Simulation summary

| crystal | functional | remark | Ea relative to separately adsorbed reactants [eV] |
|---|---|---|---|
| the reaction H2* + Cl* → HCl* + H* on Ru(0001) | optB88-vdW//rev-vdW-DF2 | the same calculation in rev-vdW-DF2 missed its lab check; probably too high; only an estimate, as no saddle converged | 1.42 |
| the reaction N2H4* + I* → NH2NH* + HI* on Mo(321) | RPBE//rev-vdW-DF2 | - | 1.87 |